PBEsol on r2SCAN+rVV10 geometries gives an unsupported (111) nanosheet comprising 6 cationic layers of orthorhombic Pca21-HfO2 (polar axis c, with 1 × (OH⁻ added on the positive face and H⁺ added on the negative face), doped with 1 Ti for Hf per 45 Å² cell, dopants in the outermost cation layer at the polarization's positive face) (remark: the same calculation in r2SCAN+rVV10 missed its lab check) a ΔE_seg(Ti) referenced to the slab centre (favourable if < 0) of -0.354 eV per Ti.